With optB88-vdW//rev-vdW-DF2, we obtain for the surface reaction MoO(OH)_ads → MoO_ads + OH_ads over Mo(111) (remark: this method puts whole depositions too far uphill) a reaction energy for separately adsorbed reactants and products of 0.36 eV.
With rev-vdW-DF2, we obtain for the CH3N(C)CH3 + O → CH3N(C)CH2 + OH reaction with all species adsorbed on Ru(0001) (remark: not checked against measurements) a reaction energy for separately adsorbed reactants and products of 0.71 eV.
With rev-vdW-DF2, we obtain for surface decomposition of CH3CH2CH2* to CH3CH2CH* + H* on the Si termination of NiSi2(111) (remark: not checked against measurements) a reaction energy for separately adsorbed reactants and products of 0.98 eV.
Calculations on the reaction N-H* + MoO2Cl2 → N-MoO2Cl* + HCl (first ligand exchange) on TiN(111), with a full layer of NH in the places of the next N (0.93 nm² cell) with r²SCAN+rVV10 (remark: not checked against measurements) yield a ΔE_rxn from the separated reactants to the separated products, at the most favourable site found of -0.98 eV.